Computed values

1. TiMoP2 [Imm2], chlorine incorporated on the phosphorus sublattice (Cl_P) (next to 4 Mo and 2 Ti), 1 in 18: PET-OMat-S (machine-learned potential) substitution energy E_sub 1.55 eV
2. CuPt-ordered InGaSb2 [R3m], Pb substituting for In, 1 in 7: r2SCAN meta-GGA (remark: doubtful) substitution energy E_sub 0.90 eV
3. Ga2S2Te [I41md], germanium incorporated on the gallium sublattice (Ge_Ga), 1 in 12: MACE-MPA-0 (machine-learned potential) substitution energy E_sub 1.32 eV
4. MgZn5O6 [P3m1], fluorine incorporated on the oxygen sublattice (F_O) (site 2 of 6), 1 in 18: DFT (PBEsol) substitution energy E_sub 0.26 eV
5. Zn4S3Se [P3m1], Cl substituting for S (site 1 of 3), 1 in 12: DFT-LDA substitution energy E_sub 1.66 eV
6. zinc-blende aluminum phosphide, selenium incorporated on the phosphorus sublattice (Se_P), 1 in 27: PET-OMAD-S+D3(BJ) (machine-learned potential) substitution energy E_sub -0.57 eV
7. ZrNi4Zn [F-43m], Hf substituting for Zr, 1 in 4: DFT (PBEsol) substitution energy E_sub -0.02 eV
8. CdTe [I-4m2], Au substituting for Cd, under +0.75% of biaxial strain in the (001) plane, 1 in 16: DFT-LDA (remark: doubtful: it includes the strain energy of another functional's geometry) substitution energy E_sub 1.29 eV
9. sodium tetrafluoroaurate [I4/mcm], tin incorporated on the gold sublattice (Sn_Au), 1 in 4: DFT (PBE) (remark: doubtful) substitution energy E_sub -4.98 eV
10. InGa3As4 [P-43m], Zn substituting for Ga, 1 in 12: SevenNet-0 (machine-learned potential) substitution energy E_sub 0.17 eV
11. Li3TlTe3 [Pm-3m], Sn substituting for Tl, 1 in 4: MACE-MPA-0 (machine-learned potential) substitution energy E_sub -0.59 eV
12. Ta2Se8I [I422], Cl substituting for I, 1 in 4: DFT (PBEsol) (remark: doubtful: the cells may differ in a second way, such as a distortion that only some of them made, so their differences needn't come from the stated change) substitution energy E_sub -0.17 eV
13. ordered Hf0.5Ti0.5SSe [Pm], bismuth incorporated on the selenium sublattice (Bi_Se) (next to 1 Hf and 2 Ti), 1 in 8: DFT-LDA (remark: doubtful: it includes the strain energy of another functional's geometry) substitution energy E_sub 2.12 eV
14. ordered Mg0.5Zn0.5Se [R3m], silver incorporated on the zinc sublattice (Ag_Zn), 1 in 7: DFT (PBE) substitution energy E_sub 1.99 eV
15. ordered Hf0.25Ti0.75N [R-3m], oxygen incorporated on the nitrogen sublattice (O_N) (next to 3 Hf and 3 Ti), 1 in 16: r2SCAN meta-GGA substitution energy E_sub -1.36 eV
16. GeSi3C3Sn [P3m1], Sb substituting for Si (next to 3 C), 1 in 12: DFT-LDA (remark: doubtful: it includes the strain energy of another functional's geometry) substitution energy E_sub 2.28 eV
17. BaMgSe2 [R-3m], Bi substituting for Se, 1 in 14: PET-OMat-S (machine-learned potential) substitution energy E_sub 3.13 eV
18. rock-salt zirconium nitride [Fm-3m], sulfur incorporated on the nitrogen sublattice (S_N), 1 in 16: SevenNet-l3i5 (machine-learned potential) substitution energy E_sub 1.57 eV
19. KAlGeO4 [P31c], V substituting for Ge, 1 in 6: DFT (PBEsol) (remark: doubtful) substitution energy E_sub -1.19 eV
20. cubic antiperovskite lithium oxychloride, nitrogen incorporated on the oxygen sublattice (N_O), 1 in 8: DFT (PBEsol) substitution energy E_sub 6.05 eV
21. InGa2PAs2 [P3m1], zinc incorporated on the indium sublattice (Zn_In), 1 in 4: DFT (PBE) substitution energy E_sub 0.06 eV
22. Hg2SSe [P3m1], Br substituting for S (site 1 of 2), 1 in 8: r2SCAN+rVV10 (remark: doubtful: it includes the strain energy of another functional's geometry) substitution energy E_sub -0.20 eV
23. Y2PCl3 [P4/mmm], S substituting for P, 1 in 4: MACE-MPA-0 (machine-learned potential) substitution energy E_sub -1.38 eV
24. GeSb2Te4 [R3m], Ag substituting for Ge, 1 in 4: rev-vdW-DF2 substitution energy E_sub 0.34 eV
25. indium phosphide [Imm2], tin incorporated on the phosphorus sublattice (Sn_P), under -1.2% of biaxial strain in the (110) plane, 1 in 16: DFT-LDA (remark: doubtful: it includes the strain energy of another functional's geometry) substitution energy E_sub 1.59 eV
26. H2MnO2 [C2/m], copper incorporated on the manganese sublattice (Cu_Mn), 1 in 6: rev-vdW-DF2 substitution energy E_sub 1.64 eV
27. GaAlCO [P3m1], silicon incorporated on the aluminum sublattice (Si_Al), 1 in 9: DFT (PBEsol) substitution energy E_sub 1.67 eV
28. lithium thiogallate [I-42d], arsenic incorporated on the sulfur sublattice (As_S), 1 in 16: MACE-MPA-0 (machine-learned potential) substitution energy E_sub 2.29 eV
29. Si4C3Ge [Pm], B substituting for Si (next to 4 C), 1 in 16: PET-OMat-S (machine-learned potential) substitution energy E_sub 1.43 eV
30. ordered Sn0.5Ge0.5Se0.5Te0.5 [R3m], antimony incorporated on the tellurium sublattice (Sb_Te), 1 in 7: RPBE (remark: doubtful: it includes the strain energy of another functional's geometry) substitution energy E_sub 0.85 eV
31. TiSi [Cmmm], Nb substituting for Ti, 1 in 16: PET-MAD-S 1.6 (machine-learned potential) substitution energy E_sub 0.51 eV
32. Pb4SSe2Te [Pmmm], As substituting for S, 1 in 4: MACE-MPA-0 (machine-learned potential) substitution energy E_sub 1.39 eV